{"compound": "LaCuIn4", "space_group": "Cmcm", "method": "r²SCAN", "crystal density [g cm⁻³]": 7.71, "energy relative to the most stable decomposition products [meV atom⁻¹]": 1, "cohesive energy [eV per atom]": 3.33, "N(E_F) [per eV per atom]": 0.32}
{"compound": "Bi4GeSe7", "space_group": "P-3m1", "method": "r2SCAN+D4", "crystal density [g cm⁻³]": 7.17, "energy relative to the most stable decomposition products [meV atom⁻¹]": 17}
{"compound": "CuCdGaS3", "space_group": "P-4", "method": "r2SCAN+rVV10", "crystal density [g cm⁻³]": 4.64, "energy relative to the most stable decomposition products [meV atom⁻¹]": 24, "cohesive energy [eV per atom]": 3.67}
{"compound": "Li2CN2", "space_group": "I4/mmm", "experimental value": "density 1.51 g/cm³ (tetragonal)", "method": "r2SCAN+rVV10", "crystal density [g cm⁻³]": 1.56, "energy relative to the most stable decomposition products [meV atom⁻¹]": -354, "cohesive energy [eV per atom]": 4.89}
{"compound": "Ti6Ni7Ga16", "space_group": "Fm-3m", "method": "BEEF-vdW", "crystal density [g cm⁻³]": 7.06, "energy relative to the most stable decomposition products [meV atom⁻¹]": 40, "N(E_F) [per eV per atom]": 0.33}
{"compound": "xenotime-type DyAsO4", "method": "r2SCAN+rVV10", "crystal density [g cm⁻³]": 6.46, "energy relative to the most stable decomposition products [meV atom⁻¹]": 10}
{"compound": "Li9SrPd3", "space_group": "C2/m", "method": "r2SCAN+rVV10", "crystal density [g cm⁻³]": 3.38, "energy relative to the most stable decomposition products [meV atom⁻¹]": 8, "cohesive energy [eV per atom]": 2.53, "N(E_F) [per eV per atom]": 0.33}
{"compound": "Tl4Nb4O13", "space_group": "R3m", "method": "r²SCAN", "crystal density [g cm⁻³]": 7.69, "energy relative to the most stable decomposition products [meV atom⁻¹]": 44, "cohesive energy [eV per atom]": 5.58, "N(E_F) [per eV per atom]": 0.03}
{"compound": "Tl2MgSiSe4", "space_group": "I-42m", "method": "r2SCAN+rVV10", "crystal density [g cm⁻³]": 6.15, "energy relative to the most stable decomposition products [meV atom⁻¹]": -1, "cohesive energy [eV per atom]": 3.55}
{"compound": "HfTa2Se6", "space_group": "C2/m", "method": "r2SCAN+rVV10", "crystal density [g cm⁻³]": 8.12, "energy relative to the most stable decomposition products [meV atom⁻¹]": 41, "cohesive energy [eV per atom]": 5.50, "N(E_F) [per eV per atom]": 0.51}
{"compound": "YHf4N4", "space_group": "I4/m", "method": "r²SCAN", "crystal density [g cm⁻³]": 11.75, "energy relative to the most stable decomposition products [meV atom⁻¹]": 81, "cohesive energy [eV per atom]": 7.11, "N(E_F) [per eV per atom]": 0.28}
{"compound": "Ca2MnN3", "space_group": "Cmce", "method": "r²SCAN", "crystal density [g cm⁻³]": 3.63, "energy relative to the most stable decomposition products [meV atom⁻¹]": -75, "cohesive energy [eV per atom]": 4.61}